Relaxed structures from a DFT study of Ru(EtCp)2 adsorbed on Al-terminated RuAl(100) precovered with 13.6 H per nm²

They can include metastable forms and reference structures, such as a clean host or a free molecule. Learned potentials proposed many of the starting structures, and made any amorphous part.

A slab (Al72C14H40Ru55), relaxed in rev-vdW-DF2 with the first 72 atoms held:
181
Lattice="12.6974 0 0 0 12.6974 0 0 0 30" pbc="T T F"
Al 0 0 6
Al 4.233 0 6
Al 8.465 0 6
Al 2.116 2.116 6
Al 6.349 2.116 6
Al 10.581 2.116 6
Al 0 4.233 6
Al 4.233 4.233 6
Al 8.465 4.233 6
Al 2.116 6.349 6
Al 6.349 6.349 6
Al 10.581 6.349 6
Al 0 8.465 6
Al 4.233 8.465 6
Al 8.465 8.465 6
Al 2.116 10.581 6
Al 6.349 10.581 6
Al 10.581 10.581 6
Ru 2.116 0 7.496
Ru 6.349 0 7.496
Ru 10.581 0 7.496
Ru 0 2.116 7.496
Ru 4.233 2.116 7.496
Ru 8.465 2.116 7.496
Ru 2.116 4.233 7.496
Ru 6.349 4.233 7.496
Ru 10.581 4.233 7.496
Ru 0 6.349 7.496
Ru 4.233 6.349 7.496
Ru 8.465 6.349 7.496
Ru 2.116 8.465 7.496
Ru 6.349 8.465 7.496
Ru 10.581 8.465 7.496
Ru 0 10.581 7.496
Ru 4.233 10.581 7.496
Ru 8.465 10.581 7.496
Al 0 0 8.993
Al 4.233 0 8.993
Al 8.465 0 8.993
Al 2.116 2.116 8.993
Al 6.349 2.116 8.993
Al 10.581 2.116 8.993
Al 0 4.233 8.993
Al 4.233 4.233 8.993
Al 8.465 4.233 8.993
Al 2.116 6.349 8.993
Al 6.349 6.349 8.993
Al 10.581 6.349 8.993
Al 0 8.465 8.993
Al 4.233 8.465 8.993
Al 8.465 8.465 8.993
Al 2.116 10.581 8.993
Al 6.349 10.581 8.993
Al 10.581 10.581 8.993
Ru 2.116 0 10.489
Ru 6.349 0 10.489
Ru 10.581 0 10.489
Ru 0 2.116 10.489
Ru 4.233 2.116 10.489
Ru 8.465 2.116 10.489
Ru 2.116 4.233 10.489
Ru 6.349 4.233 10.489
Ru 10.581 4.233 10.489
Ru 0 6.349 10.489
Ru 4.233 6.349 10.489
Ru 8.465 6.349 10.489
Ru 2.116 8.465 10.489
Ru 6.349 8.465 10.489
Ru 10.581 8.465 10.489
Ru 0 10.581 10.489
Ru 4.233 10.581 10.489
Ru 8.465 10.581 10.489
Al 2.155 2.135 11.931
Al 10.55 2.086 11.921
Al 8.436 4.204 11.923
Al 0.028 4.261 11.917
Al 6.315 6.321 11.921
Al 10.607 6.376 11.919
Al 8.486 8.494 11.921
Al 6.35 10.615 11.925
Al 12.676 12.659 11.937
Al 4.265 0.008 11.974
Al 8.462 0.006 11.982
Al 6.349 2.117 11.985
Al 4.234 4.232 11.985
Al 2.117 6.357 11.986
Al 0.008 8.468 11.991
Al 4.193 8.458 11.969
Al 2.1 10.545 11.97
Al 10.591 10.582 11.976
Ru 0.006 2.108 13.404
Ru 10.578 4.231 13.431
Ru 8.461 6.348 13.427
Ru 6.33 8.47 13.422
Ru 2.128 12.679 13.428
Ru 4.209 10.579 13.525
Ru 6.351 0.016 13.576
Ru 4.243 2.124 13.577
Ru 8.464 2.11 13.583
Ru 2.126 4.233 13.573
Ru 6.341 4.227 13.583
Ru 4.22 6.346 13.568
Ru 0.002 6.351 13.564
Ru 2.118 8.467 13.576
Ru 10.579 8.471 13.577
Ru 8.493 10.601 13.557
Ru 12.686 10.577 13.574
Ru 10.584 12.689 13.582
Al 2.056 2.032 14.71
Al 10.664 2.163 14.694
Al 12.653 4.162 14.678
Al 8.521 4.288 14.703
Al 10.526 6.295 14.694
Al 6.389 6.42 14.692
Al 8.379 8.419 14.685
Al 6.335 10.535 14.662
Al 0.084 0.063 14.763
Al 4.161 12.693 14.947
Al 8.464 0.009 15.005
Al 6.343 2.108 15.02
Al 4.225 4.235 15.003
Al 2.115 6.366 14.991
Al 0.018 8.466 15.001
Al 4.28 8.472 14.975
Al 2.112 10.635 14.952
Al 10.591 10.576 15
H 4.24 2.134 15.25
H 4.212 6.337 15.24
H 12.686 6.342 15.241
H 2.146 8.496 15.244
H 4.218 10.578 15.197
H 8.481 10.598 15.239
H 12.677 10.571 15.244
H 8.483 2.131 15.262
H 2.104 4.218 15.252
H 6.343 4.245 15.262
H 10.57 8.46 15.254
H 6.323 12.663 15.251
H 10.588 12.684 15.254
H 8.492 0.005 16.612
H 6.389 2.161 16.622
H 4.203 4.224 16.614
H 2.081 6.316 16.588
H 12.644 8.414 16.604
H 4.359 8.489 16.579
H 2.096 10.632 16.559
H 10.583 10.581 16.61
H 4.207 12.67 16.558
H 12.505 4.597 16.919
H 2.166 12.654 17.138
C 12.627 0.324 17.25
H 12.198 12.013 17.234
C 1.346 0.657 17.279
C 11.892 1.542 17.537
C 1.459 2.079 17.493
H 10.807 1.608 17.646
H 2.395 2.636 17.582
C 0.133 2.622 17.697
C 12.5 4.068 17.909
H 11.457 4.154 18.258
H 1.791 4.779 18.456
C 0.757 4.832 18.823
H 0.484 5.895 18.86
H 3.9 1.347 19.061
Ru 0.528 1.084 19.213
H 0.718 4.413 19.838
C 4.216 1.351 20.114
H 5.146 1.932 20.18
H 4.453 0.314 20.392
H 2.331 11.825 20.392
H 12.378 11.348 20.591
C 1.577 12.555 20.676
H 2.984 3.01 20.779
C 0.171 12.3 20.779
C 1.814 1.245 20.972
C 3.141 1.947 21.024
C 12.221 0.827 21.146
H 11.154 0.963 21.301
C 0.534 1.835 21.264
H 0.369 2.873 21.546
H 3.496 1.927 22.071

A slab (Al72C14H40Ru55), relaxed in rev-vdW-DF2 with the first 72 atoms held:
181
Lattice="12.6974 0 0 0 12.6974 0 0 0 30" pbc="T T F"
Al 0 0 6
Al 4.233 0 6
Al 8.465 0 6
Al 2.116 2.116 6
Al 6.349 2.116 6
Al 10.581 2.116 6
Al 0 4.233 6
Al 4.233 4.233 6
Al 8.465 4.233 6
Al 2.116 6.349 6
Al 6.349 6.349 6
Al 10.581 6.349 6
Al 0 8.465 6
Al 4.233 8.465 6
Al 8.465 8.465 6
Al 2.116 10.581 6
Al 6.349 10.581 6
Al 10.581 10.581 6
Ru 2.116 0 7.496
Ru 6.349 0 7.496
Ru 10.581 0 7.496
Ru 0 2.116 7.496
Ru 4.233 2.116 7.496
Ru 8.465 2.116 7.496
Ru 2.116 4.233 7.496
Ru 6.349 4.233 7.496
Ru 10.581 4.233 7.496
Ru 0 6.349 7.496
Ru 4.233 6.349 7.496
Ru 8.465 6.349 7.496
Ru 2.116 8.465 7.496
Ru 6.349 8.465 7.496
Ru 10.581 8.465 7.496
Ru 0 10.581 7.496
Ru 4.233 10.581 7.496
Ru 8.465 10.581 7.496
Al 0 0 8.993
Al 4.233 0 8.993
Al 8.465 0 8.993
Al 2.116 2.116 8.993
Al 6.349 2.116 8.993
Al 10.581 2.116 8.993
Al 0 4.233 8.993
Al 4.233 4.233 8.993
Al 8.465 4.233 8.993
Al 2.116 6.349 8.993
Al 6.349 6.349 8.993
Al 10.581 6.349 8.993
Al 0 8.465 8.993
Al 4.233 8.465 8.993
Al 8.465 8.465 8.993
Al 2.116 10.581 8.993
Al 6.349 10.581 8.993
Al 10.581 10.581 8.993
Ru 2.116 0 10.489
Ru 6.349 0 10.489
Ru 10.581 0 10.489
Ru 0 2.116 10.489
Ru 4.233 2.116 10.489
Ru 8.465 2.116 10.489
Ru 2.116 4.233 10.489
Ru 6.349 4.233 10.489
Ru 10.581 4.233 10.489
Ru 0 6.349 10.489
Ru 4.233 6.349 10.489
Ru 8.465 6.349 10.489
Ru 2.116 8.465 10.489
Ru 6.349 8.465 10.489
Ru 10.581 8.465 10.489
Ru 0 10.581 10.489
Ru 4.233 10.581 10.489
Ru 8.465 10.581 10.489
Al 2.157 2.137 11.936
Al 10.55 2.087 11.918
Al 8.439 4.205 11.919
Al 0.029 4.263 11.918
Al 6.315 6.323 11.92
Al 10.609 6.377 11.921
Al 8.486 8.495 11.922
Al 6.349 10.614 11.926
Al 12.678 12.656 11.929
Al 4.266 0.007 11.972
Al 8.461 0.004 11.98
Al 6.345 2.117 11.982
Al 4.233 4.232 11.983
Al 2.115 6.359 11.989
Al 0.009 8.463 11.993
Al 4.191 8.46 11.971
Al 2.101 10.546 11.975
Al 10.59 10.58 11.977
Ru 0.008 2.107 13.397
Ru 10.583 4.233 13.433
Ru 8.463 6.35 13.427
Ru 6.329 8.471 13.422
Ru 2.136 12.688 13.431
Ru 4.206 10.58 13.531
Ru 6.35 0.017 13.57
Ru 4.237 2.124 13.58
Ru 8.461 2.111 13.573
Ru 2.127 4.229 13.565
Ru 6.343 4.229 13.571
Ru 0.004 6.347 13.572
Ru 4.218 6.35 13.568
Ru 2.118 8.466 13.59
Ru 10.579 8.472 13.584
Ru 8.494 10.601 13.561
Ru 12.685 10.566 13.568
Ru 10.579 12.688 13.585
Al 0.087 0.053 14.699
Al 10.657 2.164 14.677
Al 12.658 4.15 14.688
Al 8.519 4.289 14.694
Al 10.528 6.295 14.698
Al 6.389 6.42 14.689
Al 8.377 8.42 14.688
Al 6.335 10.537 14.662
Al 2.048 2.039 14.764
Al 4.166 12.695 14.949
Al 8.457 0.009 15.002
Al 6.343 2.112 15.008
Al 4.233 4.24 14.984
Al 2.112 6.357 15.004
Al 0.018 8.461 15.01
Al 4.281 8.473 14.98
Al 2.106 10.648 14.965
Al 10.595 10.581 15.016
H 4.241 2.139 15.25
H 2.131 4.236 15.233
H 4.204 6.337 15.241
H 4.213 10.58 15.204
H 8.481 10.596 15.242
H 12.679 10.563 15.241
H 6.323 12.671 15.245
H 10.601 0.005 15.265
H 8.463 2.129 15.25
H 6.354 4.248 15.25
H 12.681 6.319 15.251
H 2.148 8.497 15.258
H 10.569 8.467 15.261
H 8.469 0.006 16.609
H 6.405 2.176 16.61
H 4.233 4.229 16.597
H 2.058 6.257 16.607
H 12.642 8.41 16.61
H 4.362 8.485 16.585
H 10.588 10.6 16.624
H 2.083 10.675 16.572
H 4.229 12.676 16.559
H 10.191 2.195 16.886
H 2.772 2.764 17.143
C 1.78 2.297 17.19
H 2.21 0.066 17.275
C 1.493 0.881 17.363
C 0.537 3.021 17.414
H 0.454 4.112 17.437
C 0.082 0.747 17.601
C 12.189 2.064 17.672
H 10.74 4.511 17.718
H 12.248 12.505 17.77
C 10.728 2.333 17.862
C 10.387 3.718 18.397
H 10.289 1.541 18.491
H 9.3 3.834 18.512
H 4.434 1.693 18.644
Ru 1.05 1.913 19.207
H 5.818 2.579 19.295
H 10.862 3.878 19.376
C 4.88 2.08 19.573
H 3.789 3.953 19.681
H 5.135 1.217 20.206
C 3.943 3.048 20.293
C 2.601 2.476 20.649
H 2.936 0.249 20.688
C 2.261 1.09 20.825
H 1.33 4.32 20.843
C 1.406 3.236 20.902
C 0.875 1 21.179
C 0.345 2.33 21.231
H 4.42 3.395 21.23
H 0.324 0.083 21.372
H 12.02 2.601 21.484

A slab (Al72C14H40Ru55), relaxed in rev-vdW-DF2 with the first 72 atoms held:
181
Lattice="12.6974 0 0 0 12.6974 0 0 0 30" pbc="T T F"
Al 0 0 6
Al 4.233 0 6
Al 8.465 0 6
Al 2.116 2.116 6
Al 6.349 2.116 6
Al 10.581 2.116 6
Al 0 4.233 6
Al 4.233 4.233 6
Al 8.465 4.233 6
Al 2.116 6.349 6
Al 6.349 6.349 6
Al 10.581 6.349 6
Al 0 8.465 6
Al 4.233 8.465 6
Al 8.465 8.465 6
Al 2.116 10.581 6
Al 6.349 10.581 6
Al 10.581 10.581 6
Ru 2.116 0 7.496
Ru 6.349 0 7.496
Ru 10.581 0 7.496
Ru 0 2.116 7.496
Ru 4.233 2.116 7.496
Ru 8.465 2.116 7.496
Ru 2.116 4.233 7.496
Ru 6.349 4.233 7.496
Ru 10.581 4.233 7.496
Ru 0 6.349 7.496
Ru 4.233 6.349 7.496
Ru 8.465 6.349 7.496
Ru 2.116 8.465 7.496
Ru 6.349 8.465 7.496
Ru 10.581 8.465 7.496
Ru 0 10.581 7.496
Ru 4.233 10.581 7.496
Ru 8.465 10.581 7.496
Al 0 0 8.993
Al 4.233 0 8.993
Al 8.465 0 8.993
Al 2.116 2.116 8.993
Al 6.349 2.116 8.993
Al 10.581 2.116 8.993
Al 0 4.233 8.993
Al 4.233 4.233 8.993
Al 8.465 4.233 8.993
Al 2.116 6.349 8.993
Al 6.349 6.349 8.993
Al 10.581 6.349 8.993
Al 0 8.465 8.993
Al 4.233 8.465 8.993
Al 8.465 8.465 8.993
Al 2.116 10.581 8.993
Al 6.349 10.581 8.993
Al 10.581 10.581 8.993
Ru 2.116 0 10.489
Ru 6.349 0 10.489
Ru 10.581 0 10.489
Ru 0 2.116 10.489
Ru 4.233 2.116 10.489
Ru 8.465 2.116 10.489
Ru 2.116 4.233 10.489
Ru 6.349 4.233 10.489
Ru 10.581 4.233 10.489
Ru 0 6.349 10.489
Ru 4.233 6.349 10.489
Ru 8.465 6.349 10.489
Ru 2.116 8.465 10.489
Ru 6.349 8.465 10.489
Ru 10.581 8.465 10.489
Ru 0 10.581 10.489
Ru 4.233 10.581 10.489
Ru 8.465 10.581 10.489
Al 8.496 0.026 11.92
Al 6.368 2.149 11.921
Al 4.231 4.267 11.93
Al 10.559 6.315 11.927
Al 8.433 8.435 11.924
Al 0.035 8.487 11.924
Al 6.325 10.55 11.923
Al 10.611 10.612 11.93
Al 4.197 12.672 11.919
Al 12.695 0.01 11.987
Al 2.077 2.114 11.972
Al 10.589 2.108 11.991
Al 8.472 4.234 11.975
Al 12.685 4.194 11.968
Al 2.154 6.354 11.971
Al 6.343 6.354 11.983
Al 4.237 8.466 11.982
Al 2.115 10.582 11.984
Ru 6.343 0.003 13.415
Ru 4.211 2.124 13.426
Ru 0.022 6.327 13.42
Ru 10.574 8.473 13.411
Ru 8.477 10.575 13.432
Ru 2.086 4.239 13.544
Ru 2.105 -0.001 13.564
Ru 0.002 2.12 13.579
Ru 8.462 2.122 13.575
Ru 10.568 4.213 13.557
Ru 6.377 4.253 13.562
Ru 8.462 6.341 13.587
Ru 4.232 6.367 13.58
Ru 2.136 8.473 13.563
Ru 6.35 8.457 13.585
Ru 0.001 10.584 13.569
Ru 4.227 10.579 13.579
Ru 10.585 12.684 13.582
Al 4.274 0.071 14.69
Al 6.264 2.07 14.686
Al 4.219 4.189 14.666
Al 10.671 6.399 14.674
Al 12.644 8.379 14.666
Al 8.536 8.512 14.715
Al 6.414 10.641 14.687
Al 8.404 12.64 14.682
Al 10.544 10.503 14.789
Al 0.008 0.022 14.982
Al 2.163 2.125 14.978
Al 10.596 2.108 14.999
Al 8.481 4.229 15.01
Al 12.68 4.29 14.971
Al 2.041 6.358 14.973
Al 6.342 6.355 15.011
Al 4.232 8.464 15.019
Al 2.106 10.58 14.994
H 0.026 2.151 15.247
H 2.088 4.241 15.217
H 6.366 4.245 15.243
H 10.56 4.198 15.228
H 2.141 8.484 15.234
H 0.009 10.587 15.238
H 2.098 12.683 15.237
H 8.45 2.114 15.252
H 4.201 6.326 15.256
H 8.484 6.353 15.267
H 6.376 8.476 15.265
H 4.226 10.603 15.257
H 10.576 12.672 15.257
H 2.231 2.127 16.585
H 10.524 2.058 16.601
H 8.467 4.228 16.617
H 12.642 4.303 16.572
H 2.064 6.364 16.581
H 6.367 6.354 16.618
H 4.284 8.523 16.62
H 2.079 10.571 16.604
H 12.669 12.662 16.589
H 10.673 6.148 16.947
H 11.214 11.37 17.129
C 10.702 10.4 17.194
H 8.493 10.918 17.322
H 12.461 8.999 17.436
C 11.377 9.134 17.446
C 9.279 10.173 17.419
C 10.388 8.13 17.725
C 9.093 8.769 17.671
C 10.627 6.668 17.942
H 8.141 8.271 17.866
H 0.107 6.668 18.139
H 9.744 6.222 18.428
H 10.915 0.44 18.681
C 11.913 6.326 18.686
H 12.008 5.239 18.799
Ru 10.323 9.731 19.238
H 12.157 1.525 19.306
C 11.43 0.756 19.6
H 0.248 11.904 19.643
H 11.91 6.795 19.681
H 10.688 1.227 20.261
C 12.132 12.283 20.285
C 11.238 11.134 20.655
H 9.165 12.017 20.66
C 9.807 11.154 20.816
H 0.006 9.451 20.911
C 11.673 9.797 20.953
C 9.372 9.845 21.2
H 12.622 12.64 21.21
C 10.53 9.002 21.285
H 8.346 9.542 21.393
H 10.536 7.951 21.562

A slab (Al72C14H40Ru55), relaxed in rev-vdW-DF2 with the first 72 atoms held:
181
Lattice="12.6974 0 0 0 12.6974 0 0 0 30" pbc="T T F"
Al 0 0 6
Al 4.233 0 6
Al 8.465 0 6
Al 2.116 2.116 6
Al 6.349 2.116 6
Al 10.581 2.116 6
Al 0 4.233 6
Al 4.233 4.233 6
Al 8.465 4.233 6
Al 2.116 6.349 6
Al 6.349 6.349 6
Al 10.581 6.349 6
Al 0 8.465 6
Al 4.233 8.465 6
Al 8.465 8.465 6
Al 2.116 10.581 6
Al 6.349 10.581 6
Al 10.581 10.581 6
Ru 2.116 0 7.496
Ru 6.349 0 7.496
Ru 10.581 0 7.496
Ru 0 2.116 7.496
Ru 4.233 2.116 7.496
Ru 8.465 2.116 7.496
Ru 2.116 4.233 7.496
Ru 6.349 4.233 7.496
Ru 10.581 4.233 7.496
Ru 0 6.349 7.496
Ru 4.233 6.349 7.496
Ru 8.465 6.349 7.496
Ru 2.116 8.465 7.496
Ru 6.349 8.465 7.496
Ru 10.581 8.465 7.496
Ru 0 10.581 7.496
Ru 4.233 10.581 7.496
Ru 8.465 10.581 7.496
Al 0 0 8.993
Al 4.233 0 8.993
Al 8.465 0 8.993
Al 2.116 2.116 8.993
Al 6.349 2.116 8.993
Al 10.581 2.116 8.993
Al 0 4.233 8.993
Al 4.233 4.233 8.993
Al 8.465 4.233 8.993
Al 2.116 6.349 8.993
Al 6.349 6.349 8.993
Al 10.581 6.349 8.993
Al 0 8.465 8.993
Al 4.233 8.465 8.993
Al 8.465 8.465 8.993
Al 2.116 10.581 8.993
Al 6.349 10.581 8.993
Al 10.581 10.581 8.993
Ru 2.116 0 10.489
Ru 6.349 0 10.489
Ru 10.581 0 10.489
Ru 0 2.116 10.489
Ru 4.233 2.116 10.489
Ru 8.465 2.116 10.489
Ru 2.116 4.233 10.489
Ru 6.349 4.233 10.489
Ru 10.581 4.233 10.489
Ru 0 6.349 10.489
Ru 4.233 6.349 10.489
Ru 8.465 6.349 10.489
Ru 2.116 8.465 10.489
Ru 6.349 8.465 10.489
Ru 10.581 8.465 10.489
Ru 0 10.581 10.489
Ru 4.233 10.581 10.489
Ru 8.465 10.581 10.489
Al 8.496 0.025 11.921
Al 6.368 2.149 11.921
Al 4.231 4.266 11.93
Al 10.559 6.315 11.927
Al 8.433 8.436 11.924
Al 0.035 8.487 11.924
Al 6.326 10.55 11.923
Al 10.61 10.612 11.931
Al 4.198 12.672 11.919
Al 12.695 0.01 11.986
Al 2.078 2.114 11.971
Al 10.589 2.107 11.991
Al 8.472 4.233 11.975
Al 12.685 4.194 11.967
Al 2.154 6.354 11.971
Al 6.343 6.354 11.983
Al 4.237 8.466 11.982
Al 2.115 10.582 11.984
Ru 6.343 0.003 13.416
Ru 4.212 2.124 13.425
Ru 0.022 6.327 13.421
Ru 10.574 8.473 13.411
Ru 8.478 10.576 13.435
Ru 2.087 4.238 13.543
Ru 2.106 -0.001 13.563
Ru 0.002 2.12 13.577
Ru 8.463 2.122 13.575
Ru 10.568 4.213 13.556
Ru 6.377 4.253 13.562
Ru 8.462 6.34 13.586
Ru 4.232 6.367 13.58
Ru 2.136 8.473 13.563
Ru 6.349 8.457 13.584
Ru 0.002 10.585 13.568
Ru 4.228 10.579 13.579
Ru 10.585 12.684 13.583
Al 4.274 0.071 14.69
Al 6.264 2.07 14.686
Al 4.219 4.189 14.666
Al 10.671 6.399 14.675
Al 12.643 8.38 14.667
Al 8.536 8.511 14.712
Al 6.414 10.64 14.688
Al 8.405 12.641 14.684
Al 10.546 10.502 14.794
Al 0.009 0.023 14.98
Al 2.164 2.125 14.977
Al 10.597 2.109 14.997
Al 8.481 4.229 15.011
Al 12.681 4.29 14.97
Al 2.042 6.358 14.971
Al 6.343 6.355 15.011
Al 4.231 8.464 15.019
Al 2.107 10.581 14.993
H 0.027 2.152 15.246
H 2.088 4.24 15.216
H 6.366 4.244 15.243
H 10.561 4.199 15.227
H 2.14 8.484 15.234
H 0.014 10.59 15.236
H 2.099 12.683 15.236
H 8.45 2.114 15.252
H 4.202 6.325 15.255
H 8.486 6.353 15.267
H 6.374 8.475 15.264
H 4.226 10.602 15.257
H 10.576 12.673 15.257
H 2.231 2.127 16.584
H 10.524 2.064 16.598
H 8.47 4.229 16.617
H 12.643 4.299 16.57
H 2.069 6.362 16.579
H 6.366 6.354 16.618
H 4.283 8.522 16.619
H 2.078 10.571 16.603
H 12.673 12.666 16.588
H 10.71 6.147 16.972
H 11.242 11.372 17.11
C 10.735 10.4 17.186
H 12.507 9.007 17.398
C 11.422 9.138 17.43
H 8.528 10.91 17.369
C 9.32 10.169 17.452
C 10.444 8.133 17.745
C 9.147 8.768 17.724
H 8.203 8.268 17.944
C 10.692 6.672 17.964
H 0.178 6.677 18.099
H 9.825 6.229 18.48
H 10.801 0.462 18.64
C 12 6.339 18.674
H 12.101 5.253 18.794
H 11.997 1.631 19.2
Ru 10.423 9.748 19.246
C 11.333 0.823 19.532
H 0.244 12.069 19.528
H 12.025 6.817 19.665
H 10.59 1.256 20.219
C 12.133 12.403 20.2
C 11.326 11.207 20.615
H 9.21 11.972 20.722
H 0.198 9.609 20.795
C 9.906 11.147 20.846
C 11.85 9.897 20.889
H 12.635 0.103 21.101
C 10.771 9.04 21.281
C 9.565 9.817 21.252
H 8.569 9.458 21.498
H 10.849 7.992 21.559

A slab (Al72C14H40Ru55), relaxed in rev-vdW-DF2 with the first 72 atoms held:
181
Lattice="12.6974 0 0 0 12.6974 0 0 0 30" pbc="T T F"
Al 0 0 6
Al 4.233 0 6
Al 8.465 0 6
Al 2.116 2.116 6
Al 6.349 2.116 6
Al 10.581 2.116 6
Al 0 4.233 6
Al 4.233 4.233 6
Al 8.465 4.233 6
Al 2.116 6.349 6
Al 6.349 6.349 6
Al 10.581 6.349 6
Al 0 8.465 6
Al 4.233 8.465 6
Al 8.465 8.465 6
Al 2.116 10.581 6
Al 6.349 10.581 6
Al 10.581 10.581 6
Ru 2.116 0 7.496
Ru 6.349 0 7.496
Ru 10.581 0 7.496
Ru 0 2.116 7.496
Ru 4.233 2.116 7.496
Ru 8.465 2.116 7.496
Ru 2.116 4.233 7.496
Ru 6.349 4.233 7.496
Ru 10.581 4.233 7.496
Ru 0 6.349 7.496
Ru 4.233 6.349 7.496
Ru 8.465 6.349 7.496
Ru 2.116 8.465 7.496
Ru 6.349 8.465 7.496
Ru 10.581 8.465 7.496
Ru 0 10.581 7.496
Ru 4.233 10.581 7.496
Ru 8.465 10.581 7.496
Al 0 0 8.993
Al 4.233 0 8.993
Al 8.465 0 8.993
Al 2.116 2.116 8.993
Al 6.349 2.116 8.993
Al 10.581 2.116 8.993
Al 0 4.233 8.993
Al 4.233 4.233 8.993
Al 8.465 4.233 8.993
Al 2.116 6.349 8.993
Al 6.349 6.349 8.993
Al 10.581 6.349 8.993
Al 0 8.465 8.993
Al 4.233 8.465 8.993
Al 8.465 8.465 8.993
Al 2.116 10.581 8.993
Al 6.349 10.581 8.993
Al 10.581 10.581 8.993
Ru 2.116 0 10.489
Ru 6.349 0 10.489
Ru 10.581 0 10.489
Ru 0 2.116 10.489
Ru 4.233 2.116 10.489
Ru 8.465 2.116 10.489
Ru 2.116 4.233 10.489
Ru 6.349 4.233 10.489
Ru 10.581 4.233 10.489
Ru 0 6.349 10.489
Ru 4.233 6.349 10.489
Ru 8.465 6.349 10.489
Ru 2.116 8.465 10.489
Ru 6.349 8.465 10.489
Ru 10.581 8.465 10.489
Ru 0 10.581 10.489
Ru 4.233 10.581 10.489
Ru 8.465 10.581 10.489
Al 2.15 2.144 11.927
Al 10.555 2.093 11.921
Al 8.451 4.202 11.921
Al 6.317 6.323 11.917
Al 10.611 6.372 11.925
Al 8.485 8.496 11.921
Al 6.346 10.614 11.928
Al 12.672 12.674 11.927
Al 4.272 0.003 11.967
Al 8.458 0 11.977
Al 6.349 2.115 11.974
Al 4.223 4.235 11.99
Al 0.031 4.266 11.956
Al 2.113 6.356 11.972
Al 0.009 8.453 11.993
Al 4.193 8.463 11.971
Al 2.105 10.542 11.964
Al 10.587 10.578 11.973
Ru 0 2.138 13.422
Ru 10.601 4.233 13.443
Ru 8.465 6.349 13.415
Ru 6.327 8.47 13.422
Ru 2.139 12.681 13.404
Ru 4.199 10.588 13.549
Ru 12.685 10.572 13.546
Ru 6.346 0.014 13.571
Ru 4.251 2.121 13.556
Ru 8.456 2.102 13.556
Ru 2.107 4.232 13.605
Ru 6.355 4.228 13.557
Ru 4.228 6.35 13.582
Ru 12.691 6.333 13.59
Ru 2.125 8.477 13.604
Ru 10.575 8.463 13.58
Ru 8.493 10.596 13.557
Ru 10.576 12.685 13.573
Al 0.09 0.064 14.671
Al 2.066 2.023 14.686
Al 10.634 2.163 14.68
Al 8.538 4.279 14.683
Al 10.518 6.285 14.723
Al 6.408 6.412 14.695
Al 8.376 8.413 14.687
Al 6.339 10.539 14.663
Al 2.113 6.359 14.842
Al 4.163 0.01 14.972
Al 8.457 0.006 15.001
Al 6.35 2.112 15.008
Al 4.256 4.217 14.974
Al 12.627 4.15 14.978
Al 0 8.48 14.961
Al 4.306 8.483 14.978
Al 10.594 10.579 15.008
Al 2.092 10.666 14.971
H 4.26 2.128 15.226
H 8.477 2.122 15.235
H 6.393 4.241 15.234
H 4.199 10.593 15.222
H 8.48 10.588 15.238
H 12.671 10.575 15.216
H 6.318 12.675 15.246
H 10.595 0.002 15.252
H 2.123 4.257 15.277
H 4.191 6.338 15.262
H 12.65 6.327 15.26
H 10.562 8.446 15.258
H 2.156 8.509 15.281
H 4.183 0.012 16.576
H 8.469 -0.001 16.603
H 6.406 2.173 16.605
H 4.344 4.223 16.565
H 12.603 4.162 16.585
H 12.649 8.438 16.557
H 4.406 8.465 16.579
H 10.59 10.565 16.612
H 2.032 10.774 16.563
H 0.966 6.537 17
H 9.657 6.382 17.14
H 11.419 6.773 17.351
H 1.976 4.029 17.492
C 1.829 6.287 17.628
C 10.473 6.546 17.872
C 2.26 4.951 17.989
H 2.952 9.165 17.974
H 10.862 4.438 18.142
H 1.225 8.944 18.178
H 10.204 7.455 18.431
C 2.392 7.218 18.595
C 2.197 8.702 18.632
C 10.621 5.316 18.764
C 3.143 5.064 19.102
H 9.649 5.101 19.248
C 3.217 6.444 19.475
H 3.669 4.24 19.577
Ru 1.137 5.753 19.645
C 11.661 5.439 19.839
C 2.297 9.325 20.023
H 2.138 10.411 19.96
H 12.282 3.297 20.106
H 3.796 6.841 20.305
C 12.362 4.333 20.428
H 11.689 7.634 20.374
H 3.288 9.165 20.474
C 12.047 6.624 20.563
H 1.543 8.902 20.703
C 0.473 4.826 21.502
C 0.274 6.244 21.589
H 1.119 4.231 22.142
H 0.743 6.911 22.308
